Crystal, Case, Theory, Remark, ¹⁷O quadrupole coupling C_Q (eQV_zz/h) [MHz]
a-InGaZnO4 (cooling rate 3 K/ps), "O atom (bonded to 1 Ga and 3 Zn at 1.85 to 2.27 Å), quenched structure 7, no defects", HSE06 on r2SCAN geometries, such values missed their lab check; a learned potential made the glass, 2.01